DFT results

Cu [Fm-3m], interstitial O paired with Ti substituting for Cu, supercell of 108 sites, pair distance 1.82 Å, 4 shared host neighbours, O with 5 neighbouring Cu
functional: r2SCAN
remark: not checked against measurements
binding energy (positive for attraction): 1.327 eV

Al [Fm-3m], Ru-H pair (Ru on Al's site and interstitial H), 108-site supercell, 4.41 Å apart, sharing 1 host neighbour, H beside 4 Al
functional: r2SCAN
remark: not checked against measurements
binding energy (positive for attraction): -0.004 eV

single Sn atom on freestanding 1H-TaS2 monolayer with an S divacancy formed by removing the top and bottom S atoms of one column
functional: rev-vdW-DF2
remark: the same calculation in r2SCAN+rVV10 missed its lab check
E_ads at the most favorable site, referenced to the isolated atom, positive for binding: 3.93 eV
energy at the penetration transition state, referenced to the free atom: -1.77 eV
ΔE at the most stable site vs. bulk Sn: -0.63 eV
transition-state energy for passing through the sheet, relative to bulk Sn: 1.52 eV
most favorable site energy, adatom on the perfect sheet as reference: -0.04 eV
saddle-point energy for permeation through the sheet, relative to an adatom on the pristine sheet: 2.11 eV

Sn single atom + 2 V_Se2 (adjacent columns) in free-standing 1H-MoSe2 monolayer
functional: RPBE on r²SCAN+rVV10 geometries
remark: the same calculation in r2SCAN+rVV10 missed its lab check
E_ads at the most favorable site, referenced to the isolated atom, positive for binding: 2.94 eV
energy at the penetration transition state, referenced to the free atom: -1.41 eV
most favorable site energy, adatom on the perfect sheet as reference: -2.35 eV
saddle-point energy for permeation through the sheet, relative to an adatom on the pristine sheet: -0.83 eV